DFT results

Within PBE0-D3(BJ), gaseous TeH(SH) is found to have a dipole moment of 0.99 D, a HOMO energy of -6.70 eV, a calculated HOMO-LUMO gap of 4.86 eV, a zero-point energy of 41.8 kJ/mol, a standard entropy at 298 K of 286 J/(mol K) and a harmonic wavenumber of the strongest infrared band of 2114 cm-1.
Within PBE0-D3(BJ), gaseous WOCl4(PMe3) is found to have a dipole moment of 6.39 D, a HOMO energy of -7.85 eV, a calculated HOMO-LUMO gap of 3.71 eV, a zero-point energy of 325.1 kJ/mol, a standard entropy at 298 K of 536 J/(mol K) and a harmonic wavenumber of the strongest infrared band of 1030 cm-1.
gaseous WF5(OEt) was studied in PBE0-D3(BJ), where its dipole moment equals 5.03 D, its HOMO energy equals -10.11 eV, its calculated HOMO-LUMO gap equals 6.55 eV, its zero-point energy equals 217.5 kJ/mol, its standard entropy at 298 K equals 452 J/(mol K) and its harmonic wavenumber of the strongest infrared band equals 686 cm-1.
Within PBE0-D3(BJ), gaseous WBr2 (remark: a ground state's spin is unsure) is found to have a dipole moment of 1.27 D, a HOMO energy of -6.07 eV, a calculated HOMO-LUMO gap of 2.59 eV, a zero-point energy of 3.4 kJ/mol, a standard entropy at 298 K of 340 J/(mol K) and a harmonic wavenumber of the strongest infrared band of 283 cm-1.
gaseous InF3 was studied in ωB97X-D3(BJ), where its dipole moment equals 0.01 D.
gaseous Co(SiH2Cl)Cl was studied in ωB97X-D3(BJ), where its dipole moment equals 3.21 D.
gaseous Ru(C5H4Br)(C5H5) (C5H4Br has SMILES Brc1ccc[cH-]1) (from the crystal with space group P21/m, 2 formula units per primitive cell) was studied in rev-vdW-DF2, where its dipole moment equals 1.87 D, its lowest harmonic wavenumber equals 25 cm-1 and its mean Ru-C bond length equals 2.181 Å.
Within scalar-relativistic r²SCAN, the isolated neutral Ne–Ca diatomic system (lowest electronic state found, positive when Ca carries the partial positive charge) is found to have a dipole moment (0.125 Å apart) of 4.90 D, a dipole moment (0.15 Å apart) of 4.71 D, a dipole moment (0.2 Å apart) of 4.49 D, a dipole moment (0.25 Å apart) of 3.76 D, a dipole moment (0.3 Å apart) of 1.35 D and a dipole moment (0.35 Å apart) of -1.11 D.
Within PBE0-D3(BJ), gaseous Ta(GeH3)Cl4 is found to have a dipole moment of 0.34 D, a HOMO energy of -7.70 eV, a calculated HOMO-LUMO gap of 4.44 eV, a zero-point energy of 74.2 kJ/mol, a standard entropy at 298 K of 461 J/(mol K) and a harmonic wavenumber of the strongest infrared band of 779 cm-1.
Within scalar-relativistic r²SCAN, the isolated neutral He–Bi diatomic system (lowest electronic state found, positive when Bi carries the partial positive charge) is found to have a dipole moment (1.4 Å apart) of -1.07 D, a dipole moment (1.5 Å apart) of -0.93 D, a dipole moment (1.6 Å apart) of -0.81 D, a dipole moment (1.8 Å apart) of -0.60 D, a dipole moment (2 Å apart) of -1.56 D and a dipole moment (2.2 Å apart) of -1.15 D.
gaseous Ru(NH2)Cp was studied in ωB97X-D3(BJ), where its dipole moment equals 0.41 D.
Within ωB97M-V without VV10//ωB97X-D3(BJ), gaseous Cu(OH)(dmap) (name: (1-dimethylamino-2-propoxo)(hydroxo)copper) is found to have a dipole moment of 4.70 D.
gaseous HfF(NH3) (name: amminefluorohafnium) was studied in ωB97M-V without VV10//ωB97X-D3(BJ), where its dipole moment equals 6.97 D.
gaseous CoCl2(C2H4) was studied in PBE0-D3(BJ), where its dipole moment equals 4.79 D, its HOMO energy equals -7.96 eV, its calculated HOMO-LUMO gap equals 4.89 eV, its zero-point energy equals 145.8 kJ/mol, its standard entropy at 298 K equals 393 J/(mol K) and its harmonic wavenumber of the strongest infrared band equals 469 cm-1.
Within ωB97M-V without VV10//ωB97X-D3(BJ), gaseous SiF(OSiH3) (name: fluoro(siloxo)silicon) is found to have a dipole moment of 0.81 D.
Within ωB97M-V without VV10//ωB97X-D3(BJ), gaseous GeMe(OH)3 (name: trihydroxy(methyl)germane) is found to have a dipole moment of 0.28 D.
Within PBE0-D3(BJ), gaseous HfPh4 is found to have a dipole moment of 0.00 D, a HOMO energy of -7.15 eV, a calculated HOMO-LUMO gap of 5.64 eV, a zero-point energy of 942.9 kJ/mol, a standard entropy at 298 K of 691 J/(mol K) and a harmonic wavenumber of the strongest infrared band of 1105 cm-1.
Within ωB97M-V without VV10//ωB97X-D3(BJ), gaseous Mo(iPrCp)2H2 (name: dihydridobis(isopropylcyclopentadienyl)molybdenum) is found to have a dipole moment of 1.10 D.
Within scalar-relativistic r²SCAN, an isolated pair of neutral Pt and Hg atoms (lowest electronic state found, positive if the Hg end is positive) is found to have a dipole moment (0.45 Å apart) of 0.27 D, a dipole moment (0.5 Å apart) of 0.57 D, a dipole moment (0.6 Å apart) of 0.62 D, a dipole moment (0.7 Å apart) of 0.67 D, a dipole moment (0.8 Å apart) of 0.57 D and a dipole moment (0.9 Å apart) of 0.23 D.
gaseous [In(OMe)]2 was studied in PBE0-D3(BJ), where its dipole moment equals 0.03 D, its HOMO energy equals -5.75 eV, its calculated HOMO-LUMO gap equals 4.67 eV, its zero-point energy equals 215.5 kJ/mol, its standard entropy at 298 K equals 443 J/(mol K) and its harmonic wavenumber of the strongest infrared band equals 1105 cm-1.
Within rev-vdW-DF2, gaseous In(OtBu)3(C2H7N) (C2H7N has SMILES CNC) (from the crystal with space group P21/c, 4 formula units per primitive cell, hypothetical packing copied from the Ga analogue, an ordered model of a disordered crystal) is found to have a dipole moment of 3.28 D, a mean In-O bond length of 2.040 Å and a mean In-N bond length of 2.324 Å.
Within scalar-relativistic r²SCAN, an isolated pair of neutral N and Al atoms (lowest electronic state found, positive if the Al end is positive) is found to have a dipole moment (0.07 Å apart) of 4.00 D, a dipole moment (0.1 Å apart) of 4.76 D, a dipole moment (0.125 Å apart) of 3.20 D, a dipole moment (0.15 Å apart) of -0.69 D, a dipole moment (0.2 Å apart) of -1.50 D and a dipole moment (0.25 Å apart) of -1.27 D.
Within scalar-relativistic r²SCAN, the isolated neutral He–Co diatomic system (lowest electronic state found, positive when Co carries the partial positive charge) is found to have a dipole moment (0.05 Å apart) of 0.66 D, a dipole moment (0.07 Å apart) of 0.80 D, a dipole moment (0.1 Å apart) of 0.83 D, a dipole moment (0.125 Å apart) of 0.83 D, a dipole moment (0.15 Å apart) of 1.15 D and a dipole moment (0.2 Å apart) of 1.23 D.
the isolated neutral H–Zr diatomic system (lowest electronic state found, positive when Zr carries the partial positive charge) was studied in scalar-relativistic r²SCAN, where its dipole moment (0.25 Å apart) equals -0.14 D, its dipole moment (0.3 Å apart) equals -0.10 D, its dipole moment (0.35 Å apart) equals -0.07 D, its dipole moment (0.4 Å apart) equals -0.02 D, its dipole moment (0.45 Å apart) equals 0.27 D and its dipole moment (0.5 Å apart) equals 0.30 D.
gaseous AlI3 was studied in ωB97X-D3(BJ), where its dipole moment equals 0.01 D.
Within ωB97M-V without VV10//ωB97X-D3(BJ), gaseous Se(SiMe3)Cl (name: chloro(trimethylsilyl)selenium) is found to have a dipole moment of 2.92 D.
Within PBE0-D3(BJ), gaseous Ni(iPr-fmd)2 (iPr-fmd: N,N'-diisopropylformamidinato) (remark: a ground state's spin is unsure) is found to have a dipole moment of 0.01 D, a HOMO energy of -5.26 eV, a calculated HOMO-LUMO gap of 4.84 eV, a zero-point energy of 1139.1 kJ/mol, a standard entropy at 298 K of 674 J/(mol K) and a harmonic wavenumber of the strongest infrared band of 1642 cm-1.
gaseous TiC10H27N3Si, the monomer of Ti2(C6H15NSi)2(NMe2)4 (C6H15NSi has SMILES CC[Si]([N-2])(CC)CC) (from the crystal with space group P21/c, 2 formula units per primitive cell) was studied in rev-vdW-DF2, where its dipole moment equals 3.35 D.
gaseous SnH3(NHMe) was studied in PBE0-D3(BJ), where its dipole moment equals 0.75 D, its HOMO energy equals -6.52 eV, its calculated HOMO-LUMO gap equals 6.16 eV, its zero-point energy equals 193.4 kJ/mol, its standard entropy at 298 K equals 329 J/(mol K) and its harmonic wavenumber of the strongest infrared band equals 1953 cm-1.
Within rev-vdW-DF2, gaseous AgC10H19N2, the monomer of Ag2(C10H19N2)2 (C10H19N2 has SMILES CC(C)(C)N=C1CCC(C)(C)[N-]1) (from the crystal with space group P21/c, 2 formula units per primitive cell) is found to have a dipole moment of 0.49 D.
Within ωB97X-D3(BJ), gaseous VOCl2 is found to have a dipole moment of 0.05 D.
Within PBE0-D3(BJ), gaseous SnCl3(NHtBu) is found to have a dipole moment of 3.54 D, a HOMO energy of -7.62 eV, a calculated HOMO-LUMO gap of 5.37 eV, a zero-point energy of 372.1 kJ/mol, a standard entropy at 298 K of 488 J/(mol K) and a harmonic wavenumber of the strongest infrared band of 1247 cm-1.